First-principles data

HSE06 gives the neutral oxygen interstitial in tetragonal RbAgBr3 [I4/m] (30-atom supercell, referenced to the pure elements) (remark: doubtful: it includes the strain energy of another functional's geometry) an E_form of 1.29 eV.

AM05 predicts that a neutral vacant titanium site in cubic TiCr2Mn [F-43m] (32-atom supercell, referenced to the pure elements) (remark: doubtful: it includes the strain energy of another functional's geometry) has an E_form of 3.91 eV.

HSE06 predicts that a neutral vacant zinc site in hexagonal ScZn2 [P6/mmm] (Sc-rich limit, 36-atom supercell) (remark: doubtful: it includes the strain energy of another functional's geometry) has an E_form of 1.23 eV.

HSE06 gives a neutral vacant sulfur site (site 2 of 2) in monoclinic Pb7S3Se4 [C2/m] (42-atom supercell, referenced to the pure elements) an E_form of 2.28 eV.

r2SCAN+rVV10 predicts that a neutral vacant molybdenum site (site 2 of 2) in trigonal ordered MoVS3.5Se0.5 [P3m1] (36-atom supercell, referenced to the pure elements) (remark: doubtful: it includes the strain energy of another functional's geometry) has an E_form of 6.58 eV.

PET-OMAD-S (machine-learned potential) predicts that a neutral Pd-on-Al antisite in Mg5PdAl [P4/mmm] (56-atom cell, from the pure elements) has an E_form of -1.19 eV.

PET-OMat-S (machine-learned potential) gives a neutral vacant iridium site in tetragonal IrRhCo2 [I-4m2] (36-atom supercell, referenced to the pure elements) an E_form of 2.00 eV.

OFR2 predicts that a neutral Al vacancy (site 1 of 6) in Al6AsSb5 [Cm] (48-atom cell, from the pure elements) (remark: doubtful: it includes the strain energy of another functional's geometry) has an E_form of 2.80 eV.